Simulation summary

| Formula | Symmetry | Case | Method | IP [eV] |
|---|---|---|---|---|
| orthorhombic Cd2MgSSe2(100) surface | Immm | 7.8 Å film | r2SCAN | 5.35 |